{"formula": "Mo2FeAl8", "sg": "C2/m", "xc": "r2SCAN", "mass per unit volume [g/cm³]": 4.78, "energy relative to competing phases [meV atom⁻¹]": 48, "cohesion energy [eV/atom]": 4.34, "electronic density of states at the Fermi level N(EF) [per eV per atom]": 0.10}
{"formula": "SnSe2", "sg": "Ibam, #72", "case": "no spin", "xc": "r2SCAN+rVV10", "mass per unit volume [g/cm³]": 4.70, "cohesion energy [eV/atom]": 3.29, "measured": "SnSe2 (P-3m1): cohesive energy = 3.03 eV per atom (heats of formation); SnSe2 (trigonal, P-3m1): density = 6.01 g/cm³"}
{"formula": "RuZr2O6", "sg": "P21/c, #14", "xc": "r2SCAN", "mass per unit volume [g/cm³]": 6.07, "energy relative to competing phases [meV atom⁻¹]": 102, "cohesion energy [eV/atom]": 6.65}
{"formula": "Gd4O5", "sg": "C2/m, #12", "xc": "r2SCAN", "mass per unit volume [g/cm³]": 7.87, "energy relative to competing phases [meV atom⁻¹]": 58, "cohesion energy [eV/atom]": 6.75}
{"formula": "TaF", "sg": "P-1, #2", "xc": "r2SCAN", "mass per unit volume [g/cm³]": 9.76, "energy relative to competing phases [meV atom⁻¹]": 57, "cohesion energy [eV/atom]": 6.45, "electronic density of states at the Fermi level N(EF) [per eV per atom]": 0.44}
{"formula": "AlScMgS4", "sg": "P4122, #91", "case": "no spin", "xc": "r2SCAN+rVV10", "mass per unit volume [g/cm³]": 2.69, "cohesion energy [eV/atom]": 4.87}
{"formula": "Al3Er2N5", "sg": "P2/m, #10", "xc": "r2SCAN", "mass per unit volume [g/cm³]": 6.57, "energy relative to competing phases [meV atom⁻¹]": 261}
{"formula": "YRuO4", "sg": "P2/c", "xc": "r2SCAN+rVV10", "mass per unit volume [g/cm³]": 5.91, "cohesion energy [eV/atom]": 6.07}
{"formula": "Cu3Cd2O5", "sg": "Cmmm", "xc": "r2SCAN+U", "mass per unit volume [g/cm³]": 7.12}
{"formula": "Ni2Co3Fe5", "sg": "R-3m, #166", "xc": "r2SCAN", "mass per unit volume [g/cm³]": 8.32, "energy relative to competing phases [meV atom⁻¹]": 73, "cohesion energy [eV/atom]": 4.79, "electronic density of states at the Fermi level N(EF) [per eV per atom]": 1.21}
{"formula": "Bi2O3", "sg": "Pmn21", "xc": "r2SCAN", "mass per unit volume [g/cm³]": 7.83, "energy relative to competing phases [meV atom⁻¹]": 50, "cohesion energy [eV/atom]": 3.82, "measured": "Bi2O3 (P21/c): density = 9.33 g/cm³ (296.45 K), cohesive energy = 1735.6 kJ/mol (298 K, enthalpy of atomisation at 298.15 K)"}
{"formula": "Pa2RbFrTe6", "sg": "Fm-3m, #225", "xc": "r2SCAN+rVV10", "mass per unit volume [g/cm³]": 6.18, "energy relative to competing phases [meV atom⁻¹]": 26}
{"formula": "WIn2SrTe6", "sg": "P1, #1", "xc": "r2SCAN", "mass per unit volume [g/cm³]": 6.07, "energy relative to competing phases [meV atom⁻¹]": 29, "cohesion energy [eV/atom]": 3.47, "electronic density of states at the Fermi level N(EF) [per eV per atom]": 0.11}
{"formula": "Ir2Os3V9B22", "sg": "P-6m2, #187", "xc": "r2SCAN", "mass per unit volume [g/cm³]": 8.81, "energy relative to competing phases [meV atom⁻¹]": 39, "cohesion energy [eV/atom]": 6.63, "electronic density of states at the Fermi level N(EF) [per eV per atom]": 0.38}
{"formula": "ZrGe7", "sg": "Pmma, #51", "xc": "r2SCAN", "mass per unit volume [g/cm³]": 5.88, "energy relative to competing phases [meV atom⁻¹]": 45, "cohesion energy [eV/atom]": 4.29, "electronic density of states at the Fermi level N(EF) [per eV per atom]": 0.17}
{"formula": "MgNiAl5", "sg": "I4/mmm", "xc": "r2SCAN", "mass per unit volume [g/cm³]": 3.19, "energy relative to competing phases [meV atom⁻¹]": 25, "cohesion energy [eV/atom]": 3.69, "electronic density of states at the Fermi level N(EF) [per eV per atom]": 0.31}
{"formula": "MnN", "sg": "P63/mmc", "xc": "r2SCAN", "mass per unit volume [g/cm³]": 6.20, "energy relative to competing phases [meV atom⁻¹]": 126, "cohesion energy [eV/atom]": 4.47, "electronic density of states at the Fermi level N(EF) [per eV per atom]": 0.38}
{"formula": "GaSi3", "sg": "Pmna", "xc": "r2SCAN", "mass per unit volume [g/cm³]": 3.17, "energy relative to competing phases [meV atom⁻¹]": 31, "cohesion energy [eV/atom]": 4.18, "electronic density of states at the Fermi level N(EF) [per eV per atom]": 0.10}
{"formula": "Mo8Ni3N12", "sg": "C2/m, #12", "xc": "r2SCAN", "mass per unit volume [g/cm³]": 7.56, "energy relative to competing phases [meV atom⁻¹]": 45, "cohesion energy [eV/atom]": 5.48, "electronic density of states at the Fermi level N(EF) [per eV per atom]": 0.29}
{"formula": "ZrScAg3Te5", "sg": "C2221, #20", "xc": "r2SCAN+rVV10", "mass per unit volume [g/cm³]": 6.98, "energy relative to competing phases [meV atom⁻¹]": 97, "cohesion energy [eV/atom]": 3.84}
{"formula": "FeP2TeO8", "sg": "P-1, #2", "xc": "r2SCAN+U", "mass per unit volume [g/cm³]": 3.66, "energy relative to competing phases [meV atom⁻¹]": 46}
{"formula": "SnSc2S4", "sg": "P2/m, #10", "xc": "r2SCAN+rVV10", "mass per unit volume [g/cm³]": 3.51, "cohesion energy [eV/atom]": 5.13}
{"formula": "IrLi2TeSe5", "sg": "P21/c, #14", "xc": "r2SCAN", "mass per unit volume [g/cm³]": 6.26, "energy relative to competing phases [meV atom⁻¹]": 28, "cohesion energy [eV/atom]": 3.40, "electronic density of states at the Fermi level N(EF) [per eV per atom]": 0.36}
{"formula": "BaGe2NbN5", "sg": "P212121, #19", "xc": "r2SCAN", "mass per unit volume [g/cm³]": 5.36, "energy relative to competing phases [meV atom⁻¹]": 98, "cohesion energy [eV/atom]": 5.08}